Simulation summary

Formula & Case & Theory & Effective coordination number of scandium & Mean Sc bond length [Å] & Effective coordination number of hafnium & Mean Hf bond length [Å] & Effective coordination number of zirconium & Mean Zr bond length [Å] \\
\hline
monoclinic (P21/c) Hf0.75Zr0.25O2 with Sc on 12.5% of the cation sites and compensating vacancies on 3.12% of the O sites & stress-free, one quasi-random Hf21Zr7Sc4O62 cell & r2SCAN+rVV10 & 6.1 & 2.121 & 6.5 & 2.117 & 6.6 & 2.140 \\